DFT results

At the r2SCAN meta-GGA level, fcc Rh(110) with one adsorbed O atom per cell (123 Å² surface cell) shows a d(Rh–O), mean over bonds between added atoms and substrate of 1.86 Å.